## isolated neutral V–Br atom pair, unrestricted formalism, lowest electronic state obtained
scalar-relativistic CCSD(T) results
remark: less sure, as one determinant describes the pair poorly; unlike r2SCAN's
net number of unpaired electrons at 1.6 Å: 2

## gaseous Cr(CO)4⁻, doublet, anion of: tetracarbonylchromium
B2GP-PLYP-D3(BJ)//ωB97X-D3(BJ) results
remark: spin-contaminated
ΔE_elec (quartet − doublet): 1.35 eV

## beta-Si₃N₄, P_{Si}-O_{N} associate, charge 0, on the N site with 3 Si at 1.73 Å, atom: P with 3 N at 1.73 to 1.77 Å, part of the defect
PBEsol ΔSCF on r2SCAN geometries results
remark: such values missed their lab check, which had only other elements
P 2p core-level shift with respect to P_Si in the +1 charge state: -2.73 eV

## a-Al₂O₃ (7.2 F/nm²), surface F atom (bonded to Al; accepting an H bond from O; 0.4 Å above the adsorbate-free surface's top heavy atom) beside intact adsorbed H2O, adsorbate coverage of 0.90 per nm²
HSE06 ΔSCF on r2SCAN+rVV10 geometries results
remark: its lab check passed, but had no case like this; one small patch, and a learned potential made the glass; the surface is metastable, as it has a lower form; a bond of the surface opens
F 1s binding energy (referenced to the vacuum level of the adsorbate-free surface, calibrated to one measured line): 691.59 eV

## alpha-quartz SiO₂, Se_{O} center, charge +1, spin 1/2, about C1 symmetry, nucleus: O with 2 Si at 1.58 to 1.62 Å, 3.12 Å from the atom with the most spin
DD-PBE0 on HSE06 geometries results
isotropic ¹⁷O HFCC: -2.71 MHz
¹⁷O anisotropic HFCC A_aniso (A∥ = A_iso + 2A_aniso): -3.47 MHz
¹⁷O NQCC: -5.45 MHz
Voronoi spin population of the atom: 0.020 electrons

## non-crystalline In-Ga oxide of metal composition In:Ga = 3:1, O atom (neighbours Ga at 1.86 Å (which has 5 O), In at 2.07 Å (5 O), In at 2.17 Å (6 O)), sample 4, generated by quenching, no defect introduced, smeared by 1 eV, energy axis anchored to the peak position measured for ZnO
LAK with a full core hole on r2SCAN geometries results
remark: such values missed their lab check; a learned potential made the glass
E_onset (O K-edge, σ = 0.25 Mb): 531.61 eV
center of gravity of the O K-edge absorption from 528 to 548 eV: 538.71 eV
O K-edge XAS peak position (1st of 4 peaks): 533.9 eV
O K-edge XAS peak position (peak 2 of 4): 535.2 eV
energy of the 3rd of 4 absorption maxima at the oxygen K edge: 538.3 eV
4th peak energy in O K-XANES (of 4 peaks): 541.7 eV

## elementary step SiCl₂CH₃* + * → CH₃* + SiCl₂* on Co(0001)
optB88-vdW//rev-vdW-DF2 results
remark: the same calculation in rev-vdW-DF2 missed its lab check
reaction barrier measured from the adsorbed reactant: 0.87 eV

## B(OH)₂-OSi(OH)₃ + HF reaction in water (B–O cleavage, borosilicate glass cluster model), 3 additional explicit waters, etchant concentration 1 mol/L, associative mechanism, alternative to the lowest-energy path located
LC-ωPBE-D3(BJ)/SMD//B3LYP-D4 results
remark: this method missed its lab check
activation free energy at 25 °C (largest rise from the reactants or any earlier minimum): 52.5 kJ/mol

## SiH₂I₂ over W(110) half covered by a (2×1) O adlayer in threefold hollows, coverage 0.88 per nm², reacted: split into SiH2I (on W) and I (on W), 1 I-Si bond opened
rev-vdW-DF2 results
remark: not checked against measurements; other products may be lower
E_ads for reactive adsorption from the gas phase (negative if exothermic): -2.28 eV

## reaction Al(Cp)* → Al* + (Cp)* on Al/Rh-terminated RhAl(110)
rev-vdW-DF2 results
remark: this method puts whole depositions too far uphill
energy change of the surface reaction, each species adsorbed on its own: 0.65 eV

## Si-I, Hfᵢ center, ground-state configuration in each charge state
r2SCAN results
remark: the spin is unsure
(+1/0) CTL above the VBM: 0.57 eV
pressure coefficient of the energy separation from the VBM up to the (+1/0) level: -17 meV/GPa
pressure coefficient of EC − ε(+1/0): -1 meV/GPa
expt.: Si (Fd-3m): defect level below the conduction band = 0.4 eV (single crystal, for Hf, donor, interstitial, DLTS)

## O-vacancy defect in a-In-Ga-Zn-O of metal composition In:Ga:Zn = 4:2:3 (atomic), S2 (168-atom structural model)
DD-PBE0 results
remark: a learned potential made the glass; not checked against measurements
percolation barrier for migration, referenced to the deepest site, charge +2: 1.35 eV

## Si₄O₅N₂ with an amorphous structure, reaction Si-O + H2O → Si-OH + H-O of one molecule with one Si-O bond, a single typical 1.62 Å bond between the attacked Si (bound to 4 O) and the leaving O (bound to 2 Si, bond angle 128°)
r2SCAN on r2SCAN+rVV10 geometries results
remark: not checked against measurements; a learned potential made the glass
E(pre-reaction complex) − E(empty glass) − E(free molecule): -0.27 eV

## an isolated pair of neutral Co and Os atoms, lowest electronic state found, relative to the separate atoms
scalar-relativistic r2SCAN results
remark: not checked against measurements; r2SCAN's free Co atom has a configuration that isn't the lowest in CCSD(T); lacks spin-orbit coupling, which matters here
pair potential V(r) at r = 1.6 Å: 2.744 eV
pair potential V(r) at r = 1.8 Å: -1.579 eV
pair potential V(r) at r = 2 Å: -2.794 eV

## vacancy on an O site in an W(110)/a-HfO₂/W(110) stack enriched by 6.2 O atoms per square nanometre, interface #1, 4.0 Å from the electrode's outermost atomic layer, in amorphous HfO₂, CN = 4 (Hf), 8.8×10¹³/cm²
r2SCAN results
remark: one site in one model; only metastable here; includes a wider rearrangement of the stack; not checked against measurements
formation energy at the metal gate Fermi level, chemical potential from O₂ molecules: 6.14 eV
energy cost of moving oxygen from this site to an interstitial site deep in the electrode (negative when favourable): 6.22 eV
relocation energy of oxygen from this site to the nearest interface (negative if favorable): 2.13 eV

## gas-phase dissociative electron attachment e⁻ + TiMe → Ti⁻ + CH3
r2SCAN-D4//ωB97X-D3(BJ) results
remark: not checked against measurements
reaction threshold energy from thermochemistry at 0 K: 1.95 eV

## ScF3(100) at its fivefold site, reaction Sc(acac)3* → Sc vacancy + Sc(acac)3(g) at a top Sc atom (originally bonded to 5 F), 1.62 nm² cell
ωB97M-V//r2SCAN+rVV10 results
remark: not checked against measurements; a state may be metastable; includes a rearrangement of the surface; the vacancy's form may be peculiar to r2SCAN+rVV10
energy to desorb the etch product: 3.05 eV

## O-vacancy defect in a-In-Ga-Zn-O of metal composition In:Ga:Zn = 2:3:1 (atomic), structure 1, 174 atoms per cell, EF = EC, μ = ½E(O₂)
HSE06 (relaxed in HSE06) results
remark: a learned potential made the glass; not checked against measurements
sum of the lowest formation energy and the long-range migration barrier, charge +2: 3.81 eV

## reaction Al(N(CH3)2)(EtCp)* → Al(EtCp)* + N(CH3)2* on Al/Co-terminated CoAl(110)
optB88-vdW//rev-vdW-DF2 results
remark: this method puts whole depositions too far uphill
energy change of the surface reaction, each species adsorbed on its own: 0.00 eV

## cyclo[C(CH₂CH₃)(O)CHCHCHCH](ads) + O(ads) → cyclo[C(CH₂CH₃)(O)CCHCHCH](ads) + OH(ads) on Ru(101̄5)
rev-vdW-DF2 results
stretched C-H bond length in the TS geometry (bond breaking): 1.39 Å
forming H-O bond distance at the TS: 1.33 Å
modulus of the imaginary harmonic frequency of the transition structure on a rigid slab: 1470 cm-1
net Bader charge on the adsorbate in the activated complex: -1.63 e
zero-point energy correction to the forward activation energy: -0.19 eV

## (Al, F) co-doped rutile TiO₂ with 1 Al replacing Ti and 1 F replacing O in 8 formula units, lowest-energy arrangement considered, 0% biaxial epitaxial strain, (110) film, space group Cm, ideal rutile axes ordered a ≤ b, single-domain state at 0 K with strain held fixed
r2SCAN+rVV10 with PBEsol's Born charges and ε∞ results
remark: this method missed its lab check; the cell is polar, so this may be a frozen ferroelectric's response; undoped rutile TiO2 comes out much too soft
smallest eigenvalue of the static dielectric tensor: 71.1
intermediate principal static dielectric constant: 79.5
ε_static (largest eigenvalue): 121

## dissociative electron attachment to gas-phase PtCl₃ yielding PtCl₂⁻ + Cl
CCSD(T)//ωB97X-D3(BJ) results
remark: not checked against measurements
reaction threshold energy from thermochemistry at 0 K: -1.79 eV

## amorphous InGaZnO_x (In/Ga/Zn molar ratio 1/1/4), In atom (bonded to 6 O; 4.00 Å from the defect) at an O vacancy (charge +2; the missing O was bonded to 1 In and 3 Zn; nearest metals Zn at 1.9 Å, Zn at 2.1 Å, In at 2.2 Å, Zn at 2.5 Å and Zn at 3.6 Å)
HSE06 on r2SCAN geometries results
remark: such values missed their lab check, which had only other elements; a learned potential made the glass
C_Q (e²qQ/h) of ¹¹⁵In: -137 MHz

## gaseous BMe2(SiCl3), name: dimethyl(trichlorosilyl)borane
ωB97M-V//ωB97X-D3(BJ) results
remark: not checked against measurements
vertical ionization potential: 10.05 eV
adiabatic IP: 9.16 eV
electron affinity at the fixed neutral geometry: 0.33 eV
electron affinity E(optimized neutral) − E(optimized anion): 0.99 eV
VDE (anion): 1.50 eV

## beta-Ga₂O₃ (space group No. 12), diffusion of interstitial S, path: the lowest for long-range travel along one line, charge 0
PBEsol results
remark: a rival form or path lies close; not checked against measurements
migration volume (positive if pressure raises the barrier): -3.0 Å3
dE_m/dε for in-plane biaxial strain, (001) plane (ε > 0 in tension): 93 meV/%
dE_m/dε (uniaxial stress ∥ [100], tensile ε > 0): 10 meV/%

## wurtzite-type AlN with magnesium substituted on 16.7% and zirconium on 16.7% of the cation sites, (0001) growth plane, 0% biaxial strain, disorder represented by a single quasi-random Al₃₂Mg₈Zr₈N₄₈ supercell
r2SCAN+rVV10 results
remark: this method missed its lab check
k_t²: 17.5 %

## gas-phase dissociative electron attachment e⁻ + TeMe(SH) → Te(SH)⁻ + CH3
B2GP-PLYP-D3(BJ)//ωB97X-D3(BJ) results
remark: not checked against measurements
reaction threshold energy from thermochemistry at 0 K: 0.16 eV

## glassy InGaZnO₄, In atom (bonded to 6 O at 2.13 to 2.20 Å), quenched, defect-free, sample ID 7
r2SCAN results
remark: such values missed their lab check, which had only other elements; a learned potential made the glass
C_Q (e²qQ/h) of ¹¹⁵In: 191 MHz
quadrupolar asymmetry parameter ηQ: 0.20

## amorphous InGaZnO_x (In/Ga/Zn molar ratio 3/1/2), Zn atom (bonded to 4 O; 3.82 Å from the defect) at an O vacancy (charge +2; the missing O was bonded to 3 In and 1 Zn; nearest metals Zn at 1.9 Å, In at 2.3 Å, In at 2.4 Å, In at 2.6 Å and In at 3.4 Å)
r2SCAN results
remark: such values missed their lab check; a learned potential made the glass; includes a lasting rearrangement of the glass
⁶⁷Zn quadrupolar coupling constant C_Q: 34.8 MHz
quadrupolar asymmetry parameter ηQ: 0.24

## reaction 3 RhCp(CO)2(g) + 8 SiH2I2(g) → Rh3Si4(s) + 3 CpH(g) + 4 SiI4(g) + 6 CO(g) + 13/2 H2(g)
RPBE//rev-vdW-DF2 results
remark: this method missed its lab check, putting depositions too far uphill
reaction energy (electronic): -0.26 eV
ΔG_rxn (200 °C, each gas at 1 bar): -4.93 eV
ΔG_rxn (300 °C, each gas at 1 bar): -5.83 eV
ΔG_rxn (400 °C, each gas at 1 bar): -6.73 eV

## Pca2₁ ZrO₂ with 9.38% Mn on cation sites, compensated by vacancies on 4.69% of O sites, unstressed, one Zr₂₉Mn₃O₆₁ SQS, uniform polarization inversion, SA-type oxygen displacement across the cation planes, Pbcm structure on the path
r2SCAN+rVV10 results
remark: this method missed its lab check; a more distorted form of the stress-free polar phase is lower; real films switch at far lower fields
intrinsic switching field from the maximum slope of the energy path, forward: 16.3 MV/cm
backward-switching intrinsic Ec, from the steepest gradient of the energy–polarization path: 11.7 MV/cm

## gaseous ScCl, name: scandium monochloride
B2GP-PLYP-D3(BJ)//ωB97X-D3(BJ) results
remark: not checked against measurements; a ground state's spin is unsure
adiabatic IP: 6.51 eV
electron affinity at the fixed neutral geometry: 0.98 eV
electron affinity E(optimized neutral) − E(optimized anion): 1.12 eV